[PBEsol+DMFT] VZn2 (space group P6/mmm) (remark: not the ground state): calculated band gap = 0.00 eV
[WC] YNbSe4 (space group I41/a): calculated band gap = 0.36 eV